Calculated properties

crystal  symmetry  case  functional  net magnetic moment μ [Bohr magnetons per atom]
SnZrV2Se8  P2/m, no. 10  at 1 GPa  OFR2  0.18